Relaxed structures from a DFT study of cyclo[CCHCHCHCH] adsorbed on Si-terminated Mo3Si(110) precovered with 20.7 Si per nm²

They can include metastable forms and reference structures, such as a clean host or a free molecule. Learned potentials proposed many of the starting structures, and made any amorphous part.

A slab (C5H4Mo48Si52), relaxed in rev-vdW-DF2 with the first 32 atoms held:
109
Lattice="11.9807 0 0 -3.9936 11.2955 0 0 0 27.5" pbc="T T F"
Si 5.99 0 6
Si 9.984 1.412 6
Si 1.997 2.824 6
Si 5.99 4.236 6
Si -1.997 5.648 6
Si 1.997 7.06 6
Si 5.99 8.472 6
Si -1.997 9.884 6
Mo 0.499 0.706 6.865
Mo 3.494 0.706 6.865
Mo -0.499 3.53 6.865
Mo 8.486 3.53 6.865
Mo 4.493 6.354 6.865
Mo 7.488 6.354 6.865
Mo 0.499 9.178 6.865
Mo 3.494 9.178 6.865
Mo 7.987 0.706 7.729
Mo 5.99 2.118 7.729
Mo 3.994 3.53 7.729
Mo 1.997 4.942 7.729
Mo 0 6.354 7.729
Mo -1.997 7.766 7.729
Mo 7.987 9.178 7.729
Mo 5.99 10.589 7.729
Mo 1.498 2.118 8.594
Mo 10.483 2.118 8.594
Mo 6.489 4.942 8.594
Mo 9.485 4.942 8.594
Mo 2.496 7.766 8.594
Mo 5.491 7.766 8.594
Mo -1.498 10.589 8.594
Mo 1.498 10.589 8.594
Si 3.983 1.402 9.431
Si 11.971 0.009 9.455
Si 8 2.841 9.455
Si -0.019 4.221 9.461
Si 4.002 5.675 9.456
Si 7.957 7.031 9.457
Si 0.007 8.465 9.47
Si 3.991 9.857 9.48
Mo 9.455 0.656 10.313
Mo 6.543 0.753 10.281
Mo 5.434 3.512 10.29
Mo 2.534 3.63 10.283
Mo 1.463 6.292 10.313
Mo -1.461 6.394 10.306
Mo -2.536 9.127 10.268
Mo 6.494 9.22 10.302
Mo 1.974 0.694 11.124
Mo -0.031 2.127 11.165
Mo 9.961 3.529 11.213
Mo 7.967 4.923 11.178
Mo 5.946 6.314 11.225
Mo 3.982 7.713 11.214
Mo 1.991 9.153 11.179
Mo -0.028 10.562 11.167
Mo 8.404 7.654 12.041
Mo 4.428 1.98 12.072
Mo 7.521 2.214 12.143
Mo 0.385 4.884 12.216
Mo 4.434 10.498 12.246
Mo 7.532 10.682 12.186
Mo -0.446 7.903 12.27
Mo 3.502 4.918 12.449
Si 6.071 0.041 12.619
Si 2.039 2.88 12.559
Si 5.887 4.062 12.74
Si -1.943 5.859 12.747
Si 1.899 6.967 12.723
Si -2.151 9.764 12.684
Si 9.852 1.312 12.77
Si 6.145 8.578 12.764
Si 3.309 0.344 13.538
Si 0.769 1.081 13.49
Si 7.255 5.947 13.538
Si -0.754 3.171 13.623
Si 8.787 3.969 13.567
Si 3.466 8.661 13.554
Si 0.866 9.509 13.64
Si 4.886 6.664 13.737
Si 5.9 1.768 14.23
Si 3.926 3.057 14.401
Si 5.951 10.553 14.442
Si 1.518 4.558 14.476
Si -0.159 6.413 14.471
Si 8.404 7.659 14.74
Si -1.332 8.615 14.709
Si 8.331 10.21 14.697
Si 3.556 11.144 14.682
Si 8.039 2.259 15.03
Si 2.177 7.17 15.17
Si 10.396 1.617 15.317
Si 1.813 2.266 15.271
Si 6.329 4.191 15.279
Si 9.674 5.534 15.333
Si 3.735 5.315 15.381
Si 6.044 8.217 15.375
Si 2.24 9.435 15.686
Si -0.861 10.729 15.788
Si 1.045 0.32 16.603
C 0.603 10.955 16.916
H 4.83 1.849 17.108
C 5.177 0.844 17.355
C 1.452 9.851 17.443
H 0.988 8.911 17.767
C 6.321 0.556 18.169
C 2.484 10.487 18.26
H 6.962 1.306 18.631
H 3.251 9.951 18.816

A slab (C5H4Mo48Si52), relaxed in rev-vdW-DF2 with the first 32 atoms held:
109
Lattice="11.9807 0 0 -3.9936 11.2955 0 0 0 27.5" pbc="T T F"
Si 5.99 0 6
Si 9.984 1.412 6
Si 1.997 2.824 6
Si 5.99 4.236 6
Si -1.997 5.648 6
Si 1.997 7.06 6
Si 5.99 8.472 6
Si -1.997 9.884 6
Mo 0.499 0.706 6.865
Mo 3.494 0.706 6.865
Mo -0.499 3.53 6.865
Mo 8.486 3.53 6.865
Mo 4.493 6.354 6.865
Mo 7.488 6.354 6.865
Mo 0.499 9.178 6.865
Mo 3.494 9.178 6.865
Mo 7.987 0.706 7.729
Mo 5.99 2.118 7.729
Mo 3.994 3.53 7.729
Mo 1.997 4.942 7.729
Mo 0 6.354 7.729
Mo -1.997 7.766 7.729
Mo 7.987 9.178 7.729
Mo 5.99 10.589 7.729
Mo 1.498 2.118 8.594
Mo 10.483 2.118 8.594
Mo 6.489 4.942 8.594
Mo 9.485 4.942 8.594
Mo 2.496 7.766 8.594
Mo 5.491 7.766 8.594
Mo -1.498 10.589 8.594
Mo 1.498 10.589 8.594
Si 7.962 7.031 9.449
Si 0.003 0.009 9.47
Si 3.978 1.393 9.481
Si 8.002 2.842 9.465
Si -0.012 4.207 9.465
Si 4.002 5.666 9.46
Si 0.013 8.482 9.459
Si 3.995 9.864 9.46
Mo 9.469 0.65 10.286
Mo 6.53 0.772 10.282
Mo 5.431 3.464 10.293
Mo 2.529 3.569 10.297
Mo 1.449 6.296 10.283
Mo -1.452 6.391 10.269
Mo -2.52 9.133 10.27
Mo 6.519 9.211 10.306
Mo 2.022 9.181 11.147
Mo 1.98 0.688 11.211
Mo -0.013 2.112 11.222
Mo 9.98 3.545 11.212
Mo 7.963 4.925 11.184
Mo 5.962 6.318 11.197
Mo 3.992 7.747 11.247
Mo 0.014 10.573 11.185
Mo 8.411 7.667 12.041
Mo 7.538 2.221 12.125
Mo 0.45 4.852 12.192
Mo 3.505 4.993 12.215
Mo -0.431 7.827 12.222
Mo 4.482 10.481 12.155
Mo 7.561 10.682 12.213
Mo 4.454 1.979 12.298
Si 6.192 0.085 12.64
Si 9.857 1.306 12.71
Si 2.05 2.893 12.727
Si 5.858 4.087 12.716
Si -1.99 5.822 12.666
Si 1.902 6.972 12.677
Si 6.117 8.553 12.746
Si -2.08 9.685 12.688
Si 7.24 5.977 13.525
Si 0.782 9.532 13.541
Si 3.185 0.299 13.562
Si 0.685 1.136 13.638
Si -0.868 3.334 13.597
Si 8.714 3.897 13.579
Si 4.747 6.656 13.585
Si 3.174 8.833 13.616
Si 4.024 3.38 14.409
Si 2.009 5.099 14.405
Si -0.277 5.993 14.372
Si 6.028 10.553 14.45
Si 5.604 1.228 14.645
Si -3.462 10.107 14.644
Si 8.59 7.652 14.696
Si 3.636 10.85 14.747
Si -0.945 8.212 14.845
Si 10.705 1.469 15.096
Si 7.379 2.683 15.202
Si 5.935 4.622 15.24
Si 6.254 8.244 15.187
Si 1.829 2.794 15.301
Si 9.546 5.435 15.351
Si 2.271 7.352 15.363
Si 0.354 10.692 15.682
Si 2.087 0.364 15.78
Si 4.647 6.67 16.002
C 8.49 2.06 16.566
C 9.968 2.271 16.712
H 10.32 3.318 16.692
Si 0.547 8.474 16.729
C 8.121 1.16 17.55
H 7.119 0.748 17.685
C 10.362 1.461 17.882
H 11.375 1.42 18.28
C 9.26 0.801 18.353
H 9.235 0.114 19.198

A slab (C5H4Mo48Si52), relaxed in rev-vdW-DF2 with the first 32 atoms held:
109
Lattice="11.9807 0 0 -3.9936 11.2955 0 0 0 27.5" pbc="T T F"
Si 5.99 0 6
Si 9.984 1.412 6
Si 1.997 2.824 6
Si 5.99 4.236 6
Si -1.997 5.648 6
Si 1.997 7.06 6
Si 5.99 8.472 6
Si -1.997 9.884 6
Mo 0.499 0.706 6.865
Mo 3.494 0.706 6.865
Mo -0.499 3.53 6.865
Mo 8.486 3.53 6.865
Mo 4.493 6.354 6.865
Mo 7.488 6.354 6.865
Mo 0.499 9.178 6.865
Mo 3.494 9.178 6.865
Mo 7.987 0.706 7.729
Mo 5.99 2.118 7.729
Mo 3.994 3.53 7.729
Mo 1.997 4.942 7.729
Mo 0 6.354 7.729
Mo -1.997 7.766 7.729
Mo 7.987 9.178 7.729
Mo 5.99 10.589 7.729
Mo 1.498 2.118 8.594
Mo 10.483 2.118 8.594
Mo 6.489 4.942 8.594
Mo 9.485 4.942 8.594
Mo 2.496 7.766 8.594
Mo 5.491 7.766 8.594
Mo -1.498 10.589 8.594
Mo 1.498 10.589 8.594
Si -0.004 0.01 9.445
Si 3.984 1.387 9.451
Si 8.007 2.841 9.453
Si -0.024 4.21 9.453
Si 3.994 5.65 9.462
Si 7.961 7.02 9.472
Si 0.008 8.487 9.457
Si 3.97 9.848 9.471
Mo 9.424 0.653 10.295
Mo 6.564 0.777 10.284
Mo 5.479 3.466 10.3
Mo 2.532 3.578 10.321
Mo 1.458 6.315 10.292
Mo -1.459 6.417 10.276
Mo -2.536 9.117 10.27
Mo 6.491 9.207 10.29
Mo 1.967 0.688 11.161
Mo -0.014 2.096 11.177
Mo 9.938 3.491 11.219
Mo 7.966 4.889 11.19
Mo 5.938 6.301 11.209
Mo 1.983 9.16 11.168
Mo -0.017 10.548 11.189
Mo 3.971 7.711 11.256
Mo 4.395 2.002 12.071
Mo 0.412 4.859 12.053
Mo 8.388 7.64 12.103
Mo 7.548 10.618 12.15
Mo 4.468 10.458 12.222
Mo -0.487 7.822 12.319
Mo 3.491 4.959 12.35
Mo 7.481 2.137 12.475
Si 6.035 0.082 12.558
Si -1.933 5.725 12.616
Si -2.06 9.777 12.628
Si 9.958 1.299 12.685
Si 2.011 2.875 12.712
Si 5.871 4.1 12.726
Si 1.88 6.953 12.723
Si 6.076 8.519 12.746
Si 0.667 1.039 13.543
Si 7.243 5.97 13.542
Si 3.292 0.394 13.559
Si -0.734 3.326 13.592
Si 3.199 8.836 13.619
Si 0.82 9.52 13.633
Si 8.742 3.95 13.67
Si 4.73 6.721 13.7
Si 6.074 10.636 14.331
Si 5.686 2.013 14.429
Si -0.12 6.12 14.411
Si -2.586 7.361 14.425
Si 8.238 9.43 14.393
Si 7.815 0.218 14.451
Si 4.019 3.562 14.511
Si 1.995 5.252 14.545
Si 1.8 2.946 15.108
Si 10.34 1.659 15.183
Si -0.566 8.323 15.195
Si 6.052 8.322 15.215
Si 1.647 11.096 15.228
Si 7.932 2.439 15.394
Si 9.814 5.213 15.461
Si -1.606 10.675 15.578
Si 4.069 5.747 15.798
Si 6.593 5.994 15.83
Si 3.721 8.192 15.87
Si 0.602 1.101 15.992
C -0.397 11.248 16.917
C 1.007 10.707 17.009
H 1.13 9.619 17.135
C 3.562 1.07 17.728
H 2.705 1.733 17.851
C 5.702 0.292 17.963
H 6.736 0.155 18.275
C 4.837 1.273 18.365
H 5.069 2.088 19.05

A slab (C5H4Mo48Si52), relaxed in rev-vdW-DF2 with the first 32 atoms held:
109
Lattice="11.9807 0 0 -3.9936 11.2955 0 0 0 27.5" pbc="T T F"
Si 5.99 0 6
Si 9.984 1.412 6
Si 1.997 2.824 6
Si 5.99 4.236 6
Si -1.997 5.648 6
Si 1.997 7.06 6
Si 5.99 8.472 6
Si -1.997 9.884 6
Mo 0.499 0.706 6.865
Mo 3.494 0.706 6.865
Mo -0.499 3.53 6.865
Mo 8.486 3.53 6.865
Mo 4.493 6.354 6.865
Mo 7.488 6.354 6.865
Mo 0.499 9.178 6.865
Mo 3.494 9.178 6.865
Mo 7.987 0.706 7.729
Mo 5.99 2.118 7.729
Mo 3.994 3.53 7.729
Mo 1.997 4.942 7.729
Mo 0 6.354 7.729
Mo -1.997 7.766 7.729
Mo 7.987 9.178 7.729
Mo 5.99 10.589 7.729
Mo 1.498 2.118 8.594
Mo 10.483 2.118 8.594
Mo 6.489 4.942 8.594
Mo 9.485 4.942 8.594
Mo 2.496 7.766 8.594
Mo 5.491 7.766 8.594
Mo -1.498 10.589 8.594
Mo 1.498 10.589 8.594
Si 7.994 2.834 9.441
Si 0.01 0.014 9.472
Si 3.97 1.392 9.452
Si -0.012 4.225 9.46
Si 4.005 5.678 9.467
Si 7.955 7.021 9.464
Si 0.013 8.468 9.459
Si 3.985 9.846 9.463
Mo 9.46 0.644 10.288
Mo 6.531 0.742 10.269
Mo 5.43 3.478 10.282
Mo 2.545 3.615 10.306
Mo 1.483 6.301 10.319
Mo -1.471 6.376 10.294
Mo -2.533 9.123 10.267
Mo 6.52 9.221 10.294
Mo 1.99 0.699 11.2
Mo -0.006 2.142 11.165
Mo 9.945 3.506 11.198
Mo 7.959 4.887 11.189
Mo 5.949 6.313 11.21
Mo 2.013 9.17 11.19
Mo -0.006 10.56 11.165
Mo 4.004 7.741 11.263
Mo 8.397 7.638 12.051
Mo 4.425 2.006 12.155
Mo 7.516 2.133 12.191
Mo 0.398 4.891 12.21
Mo -0.468 7.815 12.197
Mo 4.49 10.494 12.161
Mo 7.569 10.657 12.259
Mo 3.509 4.983 12.41
Si 2.032 2.922 12.62
Si -2.099 9.72 12.65
Si 6.092 0.059 12.678
Si 9.95 1.328 12.699
Si 5.9 4.077 12.686
Si -2.012 5.742 12.736
Si 1.899 7.014 12.739
Si 6.149 8.567 12.726
Si 0.637 1.181 13.498
Si 7.185 5.979 13.503
Si 0.795 9.509 13.485
Si 3.322 0.321 13.564
Si -0.813 3.266 13.606
Si 8.633 3.803 13.641
Si 4.793 6.771 13.67
Si 3.332 8.914 13.656
Si 8.175 0.646 14.377
Si 5.942 2.122 14.368
Si 3.719 3.083 14.403
Si 1.668 4.837 14.437
Si -0.146 6.397 14.425
Si 6.038 10.341 14.433
Si -1.278 8.585 14.641
Si 8.325 7.693 14.747
Si -3.496 10.182 14.72
Si 9.66 5.701 15.201
Si 2.058 11.174 15.199
Si 10.179 1.712 15.326
Si 1.369 2.59 15.32
Si 6.393 4.387 15.262
Si 2.139 7.524 15.295
Si 3.851 5.337 15.374
Si 5.939 8.095 15.398
Si 2.127 0.378 15.657
Si 0.648 9.376 15.939
Si 8.674 3.691 16.104
C 3.234 0.005 17.108
H 3.994 2.048 17.453
C -0.258 9.991 17.616
C 4.045 0.981 17.677
H -0.964 9.178 17.831
C 4.999 0.378 18.56
C 0.803 10.313 18.57
H 5.76 0.918 19.122
H 1.351 9.573 19.152

A slab (Mo48Si52), relaxed in rev-vdW-DF2 with the first 32 atoms held:
100
Lattice="11.9807 0 0 -3.9936 11.2955 0 0 0 27.5" pbc="T T F"
Si 5.99 0 6
Si 9.984 1.412 6
Si 1.997 2.824 6
Si 5.99 4.236 6
Si -1.997 5.648 6
Si 1.997 7.06 6
Si 5.99 8.472 6
Si -1.997 9.884 6
Mo 0.499 0.706 6.865
Mo 3.494 0.706 6.865
Mo -0.499 3.53 6.865
Mo 8.486 3.53 6.865
Mo 4.493 6.354 6.865
Mo 7.488 6.354 6.865
Mo 0.499 9.178 6.865
Mo 3.494 9.178 6.865
Mo 7.987 0.706 7.729
Mo 5.99 2.118 7.729
Mo 3.994 3.53 7.729
Mo 1.997 4.942 7.729
Mo 0 6.354 7.729
Mo -1.997 7.766 7.729
Mo 7.987 9.178 7.729
Mo 5.99 10.589 7.729
Mo 1.498 2.118 8.594
Mo 10.483 2.118 8.594
Mo 6.489 4.942 8.594
Mo 9.485 4.942 8.594
Mo 2.496 7.766 8.594
Mo 5.491 7.766 8.594
Mo -1.498 10.589 8.594
Mo 1.498 10.589 8.594
Si 7.967 7.041 9.438
Si 0.001 0.005 9.466
Si 3.979 1.392 9.48
Si 8.01 2.844 9.453
Si -0.004 4.22 9.454
Si 3.999 5.675 9.464
Si 0.014 8.482 9.466
Si 4 9.867 9.473
Mo 9.47 0.664 10.305
Mo 6.531 0.752 10.272
Mo 5.44 3.479 10.289
Mo 2.537 3.578 10.286
Mo 1.453 6.295 10.302
Mo -1.445 6.397 10.272
Mo -2.513 9.131 10.276
Mo 6.512 9.208 10.312
Mo 1.968 0.689 11.199
Mo -0.016 2.138 11.187
Mo 10.004 3.561 11.214
Mo 7.967 4.947 11.156
Mo 5.963 6.327 11.199
Mo 2.013 9.185 11.155
Mo 0.003 10.575 11.201
Mo 3.986 7.756 11.259
Mo 8.414 7.661 12.045
Mo 7.556 2.248 12.06
Mo 4.465 1.986 12.225
Mo 0.445 4.841 12.22
Mo 3.516 4.996 12.223
Mo -0.439 7.836 12.236
Mo 4.481 10.492 12.2
Mo 7.553 10.68 12.169
Si 6.198 0.126 12.669
Si 2.096 2.892 12.695
Si 5.891 4.082 12.727
Si -1.971 5.813 12.657
Si 1.904 6.981 12.691
Si -2.115 9.681 12.72
Si 9.866 1.329 12.762
Si 6.116 8.566 12.767
Si 3.166 0.339 13.536
Si 8.768 3.904 13.509
Si 7.28 5.966 13.541
Si 0.622 1.172 13.551
Si 4.782 6.623 13.596
Si 3.148 8.875 13.619
Si 0.758 9.558 13.554
Si -0.754 3.202 13.752
Si 4.084 3.428 14.405
Si 2.021 5.138 14.424
Si -0.324 5.936 14.412
Si 6.026 10.649 14.459
Si 5.438 1.277 14.641
Si 8.599 7.694 14.701
Si -3.511 10.207 14.661
Si 7.605 2.273 14.807
Si 3.639 10.917 14.82
Si -0.925 8.179 14.864
Si 1.778 2.786 15.189
Si 6.249 8.297 15.197
Si 6.17 4.467 15.288
Si 9.972 1.699 15.383
Si 9.471 5.358 15.382
Si 2.343 7.387 15.379
Si 2.08 0.416 15.73
Si 0.321 10.681 15.707
Si 4.701 6.635 15.981
Si 0.575 8.463 16.74
